Computed values

PBE0-D3(BJ)//ωB97X-D3(BJ) predicts that the gas-phase dissociative ionization e⁻ + Si2H4 → SiH2⁺ + SiH2 + 2 e⁻ (parent molecule: disilene) (remark: not checked against measurements) has a thermodynamic threshold energy at 0 K of 11.75 eV.

ωB97X-D3(BJ) gives gaseous MoMeF4 (name: tetrafluoro(methyl)molybdenum) a Mo Hirshfeld charge of 0.97 e, a Hirshfeld charge of the methyl ligand of -0.02 e, a least positive Hirshfeld charge at a single F center of -0.28 e, a highest Hirshfeld charge on any F atom of -0.20 e, an unpaired spin population on molybdenum from Hirshfeld analysis of 0.81 and a Hirshfeld spin population on the methyl ligand of 0.02.

r2SCAN+rVV10 gives tetragonal (P42/nmc) HfO2 with In on 6.25% of the cation sites and compensating vacancies on 1.56% of the O sites (clamped to the polar phase's (111) plane at 0% biaxial strain, in its own lowest orientation, one quasi-random Hf30In2O63 cell) (remark: the tetragonal cell is distorted, and is tetragonal only on average) a mean Born charge of indium of 3.53 e, a mean Born charge of hafnium of 5.20 e and a mean Born charge of oxygen of -2.59 e.

r2SCAN on r2SCAN+rVV10 geometries gives Ti-for-Al substitution at the (213̄0) 180° domain wall of wurtzite-structure AlN (an IDB* with a kink every 2½ cells, whose step moves those kinks, charge +1, one defect per 82 Å² of wall) (remark: not checked against measurements; uncorrected for its images' field, which can attract the wall) an energy of attraction between the defect and the domain wall (negative if they repel) of 0.074 eV and an abs(E_domain 1 − E_domain 2) of the defect of 0.000 eV.

r2SCAN on PBEsol geometries gives randomly distributed C interstitials in Al1 Ni1 (Pm3̄m) (11.8 per 100 lattice sites, begun on the site that a DFT search chose) (remark: the interstitials may not be on their most stable site; many interstitials left their starting site; the lattice partly rebuilt itself on relaxing; a cell changed shape, which a film might not allow; not fully relaxed) an approximate relative contribution of nickel to the PDOS at E_F of 85 %, an approximate relative contribution of aluminum to the PDOS at E_F of 8 % and an approximate relative contribution of carbon to the PDOS at E_F of 7 %.

r2SCAN+rVV10 gives the band of the symmetric N-H stretch of weakly hydrogen-bonded NH2 bonded to Si (2 modes per cell) at the reacting site after the step N-MoF5* + N2H4 → N-MoF4(NHNH2)* + HF (earlier: MoF6 binds at N-H and loses F as HF; one surface proton had also moved) on (0001)-oriented β-Si₃N₄ with 6.0 NH₂ and 6.0 NH surface species per nm² (1.5 nm² cell) (remark: not checked against measurements; the product may have lower forms) an integrated IR absorption intensity per cell, polarised along the surface normal of 3.5 km/mol.

PBEsol + Landauer transport predicts that Mn-decorated Σ5 (210)[001] symmetric tilt GB in face-centred cubic Cu (substituting for Cu, 7.0 solute atoms per nm²) (remark: the same calculation in r2SCAN missed its lab check on pure metals' clean boundaries; what a magnetic solute adds depends strongly on the functional; may not be converged) has a RA_doped − RA_clean of 0.21 fΩ m², a RA of 0.349 fΩ m², an average electron reflection coefficient of 28.8 % and a ballistic Landauer conductance per unit area of 0.8253 ×10¹⁵ S/m².

HSE06 hybrid DFT gives interstitial O in amorphous InGaZnO4 of low density (5.53 g/cm³) (at a site where it rests at charge 0 as a peroxide ion, with O bonded to In at 2.29 Å, In at 2.29 Å, and O bonded to In at 2.12 Å, In at 2.22 Å, In at 2.31 Å) (remark: a learned potential made the glass; not checked against measurements, and a related check on crystals missed; a single hole may be bound too weakly; one site in one model) a correlation energy U of -0.40 eV.

rev-vdW-DF2 predicts that H₂O on the (0001) surface of cobalt has a zero-point energy change on adsorption (ΔZPE) of 0.07 eV, an adsorbate net charge from Bader charge analysis of 0.01 e, a work function shift on adsorption at 1 adsorbate per 0.85 nm² of -0.61 eV and a highest harmonic wavenumber of the adsorbate of 3641 1/cm.

r2SCAN meta-GGA gives an O atom (bonded to 1 In, 2 Ga and 1 Zn at 1.87 to 2.32 Å) in amorphous indium gallium zinc oxide with an atomic ratio of In:Ga:Zn = 3:1:1 (defect-free, quenched sample 4) (remark: such values missed their lab check; a learned potential made the glass) a nuclear quadrupole coupling constant C_Q of ¹⁷O of -2.04 MHz and an asymmetry parameter η of the electric field gradient tensor of 0.85.

HSE06 on r2SCAN geometries predicts that the recoil ejection of O from the surface of bare amorphous HfO2 (kick along the outward normal to the O atom, which has 2 O-Hf bonds to the surface and is outermost, 1.19 nm² cell at 0 K) (remark: not checked against measurements; a learned potential made the glass) has an energy required to fully detach neutral O without re-optimisation of any atomic positions of 9.27 eV.

HSE06 hybrid DFT gives the Niᵢ defect in N5 Ta3 (Cmcm) (remark: a lower state may be missing; a further charge may be stable; this method missed its lab check) a maximum stable charge state, q_max of 2 e and a minimum stable charge q_min of 0.00 e.

ωB97M-V//ωB97X-D3(BJ) gives the gas-phase addition RuO4 + NH3 → RuO2(NH2O)(OH) (remark: not checked against measurements) a ΔH_rxn at 298 K of -80.6 kJ/mol, a Gibbs free energy change for the reaction at 100 °C and 1 bar of -35.6 kJ/mol, a Gibbs free energy change for the reaction at 200 °C and 1 bar of -23.6 kJ/mol, a Gibbs free energy change for the reaction at 300 °C and 1 bar of -11.8 kJ/mol and a Gibbs free energy change for the reaction at 400 °C and 1 bar of -0.2 kJ/mol.

r2SCAN+rVV10//rev-vdW-DF2 gives star-C4 adsorbed on Ru(10-15) (star-C4: three bare carbon atoms around a fourth) (remark: the same calculation in rev-vdW-DF2 missed its lab check) an E_f (vs. CH₄(g), H₂(g)) of 6.58 eV.

HSE06 on r2SCAN+rVV10 geometries predicts that an unsupported (010) nanosheet comprising 6 cationic layers of orthorhombic Pca21-ZrO₂ (polar axis c, with 2 × (O added as a peroxide) on each face per 27 Å² cell) (remark: not checked against measurements; the k-mesh can miss a band edge) has a two-surface average ionization energy (IE) of 8.76 eV, an electron affinity averaged over both surfaces of 4.64 eV and a theoretical energy band gap (counting any surface states) of 4.1 eV.

RPBE//PBE0-D3(BJ) gives the gas-phase reaction SiH2I2 → SiI2 + H2 (remark: not checked against measurements) an enthalpy of reaction at 298 K of 103.6 kJ/mol.

rev-vdW-DF2 gives the loss of one H atom from adsorbed H₂O to the Al/Ir-terminated IrAl(110) surface, leaving OH* and H* (remark: not checked against measurements) a reaction energy with each species adsorbed separately of -0.61 eV.

scalar-relativistic ωB97M-V predicts that a pair of neutral Ru and Pt atoms in vacuum (lowest electronic state found, relative to the separate atoms) (remark: not checked against measurements; lacks spin-orbit coupling, which matters here) has an interaction energy at a separation of 1.1 Å of 151.2 eV, an interaction energy at a separation of 1.2 Å of 92.11 eV, an interaction energy at a separation of 1.3 Å of 56.11 eV, an interaction energy at a separation of 1.4 Å of 33.91 eV, an interaction energy at a separation of 1.5 Å of 19.93 eV and an interaction energy at a separation of 1.6 Å of 11.22 eV.

optB88-vdW on rev-vdW-DF2 geometries gives an ordered monolayer of the thiol C11H24OS (R-SH → RS* + ½ H2, R = 11-hydroxyundecyl) on (110) face of bare molybdenum (4.77 molecules per nm², 1 per cell) (remark: this kind of calculation missed its lab check; such changes were mostly too negative; noisy by about 0.05 eV) a work function difference (coated minus uncoated) of -2.70 eV.

r2SCAN+rVV10 gives (Nb, N) co-substituted perovskite CaTiO₃ (1 Nb on Ti sites and 1 N on O sites per 8 formula units) (lowest arrangement found, stress-free, space group P1) (remark: not checked against measurements) an O-projected weight of the valence band edge of 0.49, a N-projected weight of the valence band edge of 0.35, a Nb-projected weight of the valence band edge of 0.10, a Ti-projected weight of the valence band edge of 0.05, a Ti weight at the conduction band minimum (CBM) of 0.87 and a Nb weight at the conduction band minimum (CBM) of 0.06.

r2SCAN+rVV10 predicts that Mg-substituted SrTiO₃ perovskite (1 Mg replacing Ti, 1 O vacancy, 4-f.u. cell) (lowest arrangement found, stress-free, space group Pm) (remark: not checked against measurements) has an O-projected weight of the valence band edge of 0.98 and a Ti weight at the conduction band minimum (CBM) of 0.95.

r2SCAN+rVV10 gives the reaction O-AlMe2* + N2O → O-AlMe(OMe)* + N2 (oxidant's insertion; following O-H* + AlMe3 → O-AlMe2* + CH4; the grafted Al is bonded to one O and one OH of the surface) on hydroxylated α-cristobalite SiO₂(101) with 4.9 single silanols per nm² (1.63 nm² cell) a new Al-O bond length in the product of 1.74 angstrom and a new C-O bond length in the product of 1.42 angstrom.

r2SCAN meta-GGA predicts that the 12 O atoms (those within 4 Å of the defect) at an O vacancy holding one H (charge +1; as H on metal; the missing O was bonded to 1 In, 2 Ga and 1 Zn; nearest metals Ga at 1.8 Å, Ga at 2.1 Å, In at 2.2 Å, Zn at 2.4 Å and Zn at 3.6 Å) in amorphous In-Ga-Zn oxide (In:Ga:Zn = 1:2:1) (remark: not checked against measurements; a learned potential made the glass; without the cell's charged background, about 0.2 eV higher per unit of positive charge) has an average O 1s XPS binding-energy shift (initial-state approximation, referenced to the same atoms without the defect) of 0.21 eV.

r2SCAN meta-GGA gives an O atom (bonded to 1 In, 2 Ga and 1 Zn; 2.73 Å from the defect) at an O vacancy (charge 0; the missing O was bonded to 1 In and 2 Ga; nearest metals Ga at 1.5 Å, Ga at 1.5 Å, In at 2.3 Å, Ga at 2.7 Å and Ga at 3.5 Å) in amorphous indium gallium zinc oxide with an atomic ratio of In:Ga:Zn = 2:3:1 (remark: such values missed their lab check; a learned potential made the glass; the sign means little, as η is near 1) a nuclear quadrupole coupling constant C_Q of ¹⁷O of -3.11 MHz and an asymmetry parameter η of the electric field gradient tensor of 0.91.

HSE06 hybrid DFT gives Nb on W's site in free-standing monolayer WSi2N4 (remark: such values missed their lab check) a trap level E_t − E_v (0/-1) of 0.53 eV, a trap depth E_c − E_t (0/-1) of 2.11 eV and a CTL (0/-1) w.r.t. vacuum of -4.95 eV.

RPBE//rev-vdW-DF2 gives the reaction Sc(MeCp)3* + H* → Sc(MeCp)2* + MeCpH* on Al/Sc-terminated Al3Sc(111) (MeCpH: 1-methylcyclopentadiene) (remark: this method puts whole depositions too far uphill) a reaction energy with each species adsorbed separately of 0.63 eV.

dielectric-dependent range-separated hybrid r2SCAN gives Sn_Se point defect in suspended monolayer 1T-SnSe₂ a highest thermodynamically stable charge state of 2 e and a most negative thermodynamically stable charge of -1 e.

DLPNO-CCSD(T)/CBS//B3LYP-D4 plus ωB97M-V/SMD solvation with no outer waters and a literature proton hydration energy predicts that the aqueous-phase deprotonation step [Ta(O₂)(OH)₃(H₂O)₂] → [Ta(O₂)(OH)₄(H₂O)]⁻ + H⁺ (ligand, in any protonation state: peroxide) (remark: the same calculation in ωB97M-V/SMD missed its lab check; the method's mean absolute error on like measurements is 4.4 log units) has a pKa value at 25 °C of 7.7.

B2GP-PLYP-D3(BJ)//ωB97X-D3(BJ) predicts that the ionizing electron collision that splits a free AgBr molecule to give Br + Ag⁺ + 2e (remark: not checked against measurements; includes a large, rough spin-orbit shift) has a thermodynamic threshold energy at 0 K of 10.29 eV.

r2SCAN meta-GGA predicts that RuAl (Pm-3m) (in uniaxial strain normal to (100), lateral lattice held) (remark: run without spin, though a magnetic state lies lower at the highest stress; past the first instability in r2SCAN) has a stiffness of the softest long-wavelength acoustic mode at a tensile strain of 18% of 45.5 GPa and a stiffness of the softest long-wavelength acoustic mode at a tensile strain of 21% of 13.0 GPa.

r2SCAN meta-GGA predicts that an O atom (neighbours Ga at 1.92 Å (which has 3 O), Zn at 1.97 Å (4 O), Zn at 2.04 Å (4 O), Zn at 2.08 Å (4 O); 3.25 Å from the defect) at an O vacancy holding one H (charge 0; as H on metal; the missing O was bonded to 2 Ga and 2 Zn; nearest metals Ga at 1.8 Å, Ga at 1.8 Å, Zn at 2.3 Å, Zn at 2.3 Å and Zn at 3.5 Å) in amorphous Ga-Zn-O with Ga:Zn = 1:1 (remark: not checked against measurements; a learned potential made the glass; this form is never the stable one in HSE06) has a one-third of the trace of the ¹⁷O hyperfine tensor of -102 MHz, a smallest-magnitude principal value of the ¹⁷O hyperfine tensor of -89.0 MHz, a ¹⁷O HFC tensor principal value of intermediate magnitude of -89.0 MHz and a principal value of A(¹⁷O) with the largest magnitude of -130 MHz.

PBEsol + transition-state theory with r2SCAN vibrations gives Ta2Si (I4/mcm) (0.2 at.% excess Si) (remark: the same calculation in r2SCAN missed its lab check on diffusion in compounds; a lower path may exist) an activation energy for net-transport (non-tracer) diffusion of Si in the basal plane at 300 °C of 5.02 eV, a log10[D_Si (cm² s⁻¹)] for net mass transport, not tracer diffusion, at 100 °C, ⊥ c of -72.7, a log10[D_Si (cm² s⁻¹)] for net mass transport, not tracer diffusion, at 300 °C, ⊥ c of -49.2 and a log10[D_Si (cm² s⁻¹)] for net mass transport, not tracer diffusion, at 400 °C, ⊥ c of -42.5.